DFT results

Task: estimate the GGA-PBEsol result for the band of the symmetric C-H stretch of CH3 bonded to Si (3 modes per cell) at the reacting site after the step Hf-O-H* + SiMe3(NMe2) → Hf-O-SiMe3* + HNMe2 (earlier: HfCl4 binds at O-H and loses Cl as HCl, then H2O replaces the grafted group's Cl with OH, releasing HCl (three times)) on α-cristobalite SiO2(101) surface with 4.9 single silanol groups per nm² (1.6 nm² per periodic cell) (remark: not checked against measurements; another conformer than in r2SCAN+rVV10; a dipole slope is far from the other methods'; the product may have lower forms; rough, from few k-points).
Answer: infrared intensity per cell, sum of the two in-plane polarizations 4.3 km/mol

Q: What does rev-vdW-DF2 give for the band of the bend of CH bonded to two C (mixed with the C-C stretch of CH bonded to two C; the highest in wavenumber of 9 such; one mode per cell) at the reacting site after the step Si-H* + SiPh(OMe)3 → Si-SiPh(OMe)2* + MeOH on H-terminated Si(100)-(2×1) (one H per dimer atom) (1.2 nm² per periodic cell) (remark: not checked against measurements; the product may have lower forms)?
A: The IR intensity per cell from the dynamic dipole normal to the surface is 0.1 km/mol.